Simulation summary

With HSE06 on r2SCAN geometries, we obtain for an H atom (neighbours Ga at 1.80 Å (which has 4 O), Ga at 1.81 Å (4 O); nearest O at 2.51 and 2.54 Å; H at 2.26 Å) at an O vacancy holding two H (charge +2; as one H on metal and a hydroxyl; the missing O was bonded to 1 In and 2 Ga; nearest metals Ga at 1.8 Å, Ga at 1.9 Å, In at 2.3 Å, Ga at 3.1 Å and Ga at 3.3 Å) in non-crystalline In-Ga oxide of metal composition In:Ga = 1:5 (remark: such values missed their lab check, which had only other elements; a learned potential made the glass) a ²H NMR quadrupolar coupling parameter C_Q of 0.066 MHz and an electric-field-gradient (EFG) asymmetry η of 0.06.